InGaZnO4 (amorphous, low density, 5.24 g/cm³), H atom (of a hydroxyl; nearest O at 0.969 and 2.28 Å; its O has In at 2.22 Å (which has 5 O), In at 2.25 Å (6 O), In at 2.30 Å (5 O)) at interstitial H (charge +1; as a hydroxyl; nearest metals In at 2.6 Å, In at 2.7 Å, In at 2.7 Å, Zn at 2.7 Å and Zn at 3.6 Å) by HSE06 on r²SCAN geometries (remark: such values missed their lab check, which had only other elements; a learned potential made the glass) => ²H quadrupole coupling constant C_Q 0.294 MHz, electric field gradient asymmetry parameter 0.04